First-principles data

formula  symmetry  case  method  remark  result
lanthanum palladium copper germanide (La2PdCuGe2)  P-6m2  (11-20) facet, 6.4 Å thick film  DFT-r2SCAN  -  electronic DOS in a window of about ±0.2 eV centered on the Fermi energy 0.751 states/eV per atom
Ti-Mo compound Ti2Mo  I4/mmm  (001) facet, 18.9 Å thick film  DFT-r2SCAN  -  electronic DOS in a window of about ±0.2 eV centered on the Fermi energy 1.531 states/eV per atom
Ba-Ni-Sn compound BaNiSn2  R-3m  (11-20) facet, 4.3 Å thick film  r2SCAN+rVV10  -  electronic DOS in a window of about ±0.2 eV centered on the Fermi energy 0.840 states/eV per atom
Hf-Cu compound HfCu2  P6/mmm  (11-20) facet, 8.4 Å thick film  DFT-r2SCAN  doubtful  electronic DOS in a window of about ±0.2 eV centered on the Fermi energy 0.707 states/eV per atom
Ti2Co2In  P4/mbm  (101) surface, 10.7 Å film  DFT-HSE06  -  electronic DOS in a window of about ±0.2 eV centered on the Fermi energy 0.489 states/eV per atom
Sc2PdCuAl4  Amm2  (110) surface, 8.8 Å film  r2SCAN+rVV10  -  electronic DOS in a window of about ±0.2 eV centered on the Fermi energy 0.545 states/eV per atom
Mg-Mn-Zn compound MgMnZn6  Amm2  (010) facet, 8.3 Å thick film  DFT-PBEsol  -  electronic DOS in a window of about ±0.2 eV centered on the Fermi energy 0.551 states/eV per atom; spin polarization near E_F -13.09 %; maximum local spin moment 2.665 μB
ordered Sc2In0.5Ga0.5N(11-20) surface  P-6m2  6.4 Å thick film  HISS  -  electronic DOS in a window of about ±0.2 eV centered on the Fermi energy 0.447 states/eV per atom
BaGeAs(11-20) surface  P-6m2  4.6 Å thick film  DFT-PBEsol  -  electronic DOS in a window of about ±0.2 eV centered on the Fermi energy 0.458 states/eV per atom
scandium iron silicide (ScFeSi)  I4/mmm  (100) facet, 7.7 Å thick film  DFT-PBEsol  -  electronic DOS in a window of about ±0.2 eV centered on the Fermi energy 0.844 states/eV per atom; spin polarization near E_F -36.82 %; maximum local spin moment 1.324 μB
Ta-Al compound TaAl6  I4/mmm  (101) facet, 8.4 Å thick film  r2SCAN+SOC  -  electronic DOS in a window of about ±0.2 eV centered on the Fermi energy 0.546 states/eV per atom
Zn-Al compound ZnAl3  C2/m  (010) facet, 5.6 Å thick film  DFT-HSE06  -  electronic DOS in a window of about ±0.2 eV centered on the Fermi energy 0.396 states/eV per atom
zirconium carbide (Zr3C2)  R-3m  (11-20) facet, 8.3 Å thick film  r2SCAN+SOC  -  electronic DOS in a window of about ±0.2 eV centered on the Fermi energy 0.564 states/eV per atom
Ba-Pt-In compound BaPt4In6  I-42m  (001) facet, 10.0 Å thick film  DFT-PBEsol  doubtful  electronic DOS in a window of about ±0.2 eV centered on the Fermi energy 0.670 states/eV per atom
Y2SbTe  P4/mmm  (110) surface, 12.2 Å film  DFT-r2SCAN  doubtful  electronic DOS in a window of about ±0.2 eV centered on the Fermi energy 0.330 states/eV per atom
Y6BSe3S2(010) surface  C2/m  17.6 Å thick film  DFT-PBEsol  -  electronic DOS in a window of about ±0.2 eV centered on the Fermi energy 0.393 states/eV per atom